Simulation summary

PtSi (platinum silicide) [Pnma, no. 62], randomly distributed Pt_Si substitutional defects, c = 6.0/100 per lattice site, or 12% relative to Si sites only by DFT-PBEsol (remark: the perfect host distorts too; a cell changed shape, which a film might not allow) => d_min(Si–Si) 2.66 Å, minimum interatomic distance r_min for Si-Pt pairs 2.28 Å, d_min(Pt–Pt) 2.56 Å
wurtzite-structure Al0.75Sc0.25N with 16.7% of its cation sites occupied by Ga, (0001) film with εxx = εyy = -2% in the film plane, one Al28Sc12Ga8N48 SQS supercell, all dipoles reversed together via the layered hexagonal structure by r²SCAN+rVV10 (remark: this method missed its lab check; real films switch at far lower fields) => intrinsic coercive field from max. dE/dP along the path, forward switching 37.5 MV/cm, homogeneous-switching coercive field from the path's steepest slope, backward 37.5 MV/cm